First-principles data

α-quartz SiO2(0001) slab at a geminal hydroxyl coverage of 9.7 OH/nm², etch step (*O)2SiF2 + HCl(g) + NH3(g) → (*O)SiClF2 + *OH + NH3(g) (HCl breaking the Si-O back bond, with NH3 as the proton's relay), 1.44 nm² cell
functional: HSE06-D3(BJ)//r2SCAN+rVV10 with a CCSD(T) cluster correction
remark: r2SCAN+rVV10 missed its lab check on barriers; a higher saddle may lie on the way; a proton is already shared or passed in the adsorbed state; the saddle covers only a later part of the step
E_act (adsorbed reactants → TS): 1.92 eV

w-aluminium nitride, (S_N + C_N) complex, charge +1, spin 1/2, about Cs symmetry, nucleus: Al with 3 N at 1.85 to 1.86 Å and 1 S at 2.21 Å, 3.15 Å from the atom with the most spin
functional: HSE06
remark: the isotropic part lacks core polarization
²⁷Al Fermi contact coupling A_iso: 6.10 MHz
²⁷Al anisotropic hyperfine constant b (A∥ = a + 2b): 0.58 MHz

hydroxylated α-Al2O3(0001) with a bridging OH density of 15.3 nm⁻², band of the symmetric C-H stretch of CH3 bonded to Si (2 modes per cell) at the reacting site before the step O-H* + O-SiMe2(NMe2)* → (O)2SiMe2* + HNMe2 (earlier: SiMe2(NMe2)2 binds at O-H and loses NMe2 as HNMe2), 1.4 nm² cell
functional: r2SCAN+rVV10
remark: such values missed their lab check in r2SCAN+rVV10
harmonic wave number of the lowest-energy mode in the band: 2997 1/cm
harmonic vibrational frequency of the band's highest mode: 3004 1/cm

monoclinic zirconium oxide, Co_Zr, charge -2, spin 3/2, about C1 symmetry, nucleus: O with 3 Zr at 2.10 to 2.22 Å and 1 Co at 2.25 Å, 2.25 Å from the atom with the most spin
functional: HSE06
net p-electron spin within the atom's projector augmented-wave sphere: 0.023 electrons

gaseous TaCl2(OEt), name: dichloro(ethoxo)tantalum
functional: binary-encounter-Bethe (BEB) theory on G0W0 levels//ωB97X-D3(BJ)
remark: not checked against measurements; spin-contaminated
total electron-impact ionization cross section at 8 eV: 0.502 Å²
total electron-impact ionization cross section at 10 eV: 1.22 Å²
total electron-impact ionization cross section at 12 eV: 1.81 Å²
total electron-impact ionization cross section at 15 eV: 4.11 Å²
total electron-impact ionization cross section at 20 eV: 8.52 Å²
total electron-impact ionization cross section at 30 eV: 14.4 Å²

first transition state in the aqueous cleavage of the Si-O bond of Si(OH)3-OSO2OH (a cluster model of SiO2 in sulfuric acid) by OH⁻ with N(CH3)4⁺, 3 further explicit waters, etchant at 1 mol/L, its parts already together, associative path; at this point: Si-O forms
functional: B3LYP-D4/C-PCM
length of the Si–O bond to the leaving group: 1.719 Å
imaginary frequency (absolute value): 139 1/cm
r(Si–O, forming): 2.303 Å
forming bond–leaving group bond angle: 175 °

Nb4N3 (I4/mmm), Ir migration by the vacancy mechanism, on Nb's site, paired with a vacancy of Nb
functional: r2SCAN
Bader charge on Ir in the most stable configuration: -0.52 e
magnetic moment of the iridium atom in the minimum-energy configuration: 0 Bohr magnetons
ground-state relaxation volume: -5.6 Å^3
shortest Ir–N interatomic distance in the most stable configuration: 2.06 Å

gas-phase dissociation Cu(nacnac)(C2H4)⁺ → Cu(C2H4) + nacnac⁺ (rearranged), nacnac: N,N'-dimethyl-2,4-pentanediiminato
functional: ωB97M-V//ωB97X-D3(BJ)
remark: not checked against measurements
E_diss at 0 K: 2.54 eV